compound  space group  case  method  bulk modulus [GPa]
Sc2BiSbO8  Cmmm  -  r2SCAN  179
Y2Ru2Zn  Immm  -  MACE-MPA-0 (machine-learned potential)  99
ScGa5N6  P3m1  -  PET-MAD-S 1.6 (machine-learned potential)  177
Ga2AlBN4  P-42m  -  LDA  247
Li2Cd2PAs  R3m  -  PBEsol  56
Al4P3As  Amm2  -  PBEsol  83
Sc3Zr3Ru3Cu2Pt  Imm2  -  PBEsol  154
LaCoPt2Al2  Cccm  -  r2SCAN  149
Rb3K2AgBiSb  R3m  -  PBEsol  15
Sb2S2Te  R-3m  -  PBEsol+D3  56
TiRh2NiB  P4/mmm  -  HSE06  202
AgLa2Y  P4/mmm  -  r2SCAN  36
α-CdSO4  -  P = 4 GPa  r2SCAN  100
Si3GeSn2  I-4m2  -  PBEsol  67
NaSrP  F-43m  -  PBEsol  35
ScPd2Ga2  P-3m1  -  HSE06  116
SrCaO4  P2/c  -  PBEsol  86
FrBiF6  R-3  -  SOGGA  11
Cs4KH5  R-3m  -  PET-OMAD-S (machine-learned potential)  10
Pt5Sn2  P4/mmm  -  MACE-MPA-0 (machine-learned potential)  158
ZrAuGa2  P4/mmm  -  HSE06  124
HfRuCoAl  F-43m  -  PBEsol  204
ZnInAl  P4/nmm  -  HSE06  50
Zn2CdHgSe4  I-42m  -  PET-OMat-S (machine-learned potential)  49